rigid-ion Morse (force field) predicts that Sr₂GeO₄ [No. 40] (-3% biaxial strain in the (010) plane, other dimensions held) has an energy difference ΔE with respect to the unstrained lattice of 15.05 meV per atom and an average in-plane stress (σxx + σyy)/2 (tensile > 0) of -5.419 GPa.

MACE-MPA-0 (machine-learned potential) gives CrS [No. 194] (remark: not the ground state) a lowest Γ-point phonon frequency excluding acoustic modes (imaginary reported as negative) of 91.78 1/cm.

HSE06 predicts that SrNaN [I4mm] has a density ρ of 3.957 g/cm³, an avg. NN distance rNN of 2.396 Å, a lattice parameter along the a axis of 3.733 Å, a cell parameter along the c axis of 7.504 Å and a mean first-shell distance at the Na site of 2.361 Å.

HSE06 predicts that Mn₃Co₄Ru₂Bi₃ [No. 44] has an E_form of 0.02 eV atom⁻¹.